Computed values

[SCAN0] orthorhombic ordered Cd0.25Hg0.75Te (Amm2): calculated bandgap = 0.63 eV
[HSE06] orthorhombic CeRu2BP (Cmcm): calculated bandgap = 0.00 eV